The band of the antisymmetric C-H stretch of CH3 bonded to C (2 modes per cell) at the reacting site after the step Si-H* + Si(nPr)(OMe)3 → Si-Si(nPr)(OMe)2* + MeOH on hydrogen-terminated silicon (100)-(2×1) with one hydrogen atom at each end of every dimer (cell covering 1.2 square nanometres) was studied in r2SCAN+rVV10 (remark: not checked against measurements; this method's intensities are noisy on Si and Ge, and weak ones by twofold or more; the product may have lower forms), where its infrared intensity (per cell, field normal to the surface) equals 19 km/mol.